Simulation summary

We ran hybrid DFT (HSE06) on the (10-10) surface of Zr2Si [P-62m] (19.0 Å film) and found that its work function is 3.56 eV.